Simulation summary

1. Ba3ZnSb2O9 [P-3m1]: r2SCAN meta-GGA formation energy per atom -2.32 eV/atom
2. FeTi₂(PO₄)₃ [R3̄c]: r2SCAN+U formation energy per atom -2.68 eV/atom
3. Ta₆WRh [Pm3̄]: r2SCAN meta-GGA formation energy per atom -0.19 eV/atom
4. Nb₁₄WPt [Cmmm]: r2SCAN meta-GGA formation energy per atom -0.12 eV/atom
5. NiIrGe₂ [P2₁/m]: r2SCAN meta-GGA formation energy per atom -0.32 eV/atom
6. Ba₂Cu₃Al₅ [Ibam]: r2SCAN meta-GGA formation energy per atom -0.19 eV/atom
7. SrY2Ag2 [P4/mbm]: r2SCAN meta-GGA formation energy per atom -0.12 eV/atom
8. C₁₂H₁₀Cl₂HgN₂ [P1̄]: r2SCAN+rVV10 formation energy per atom -0.08 eV/atom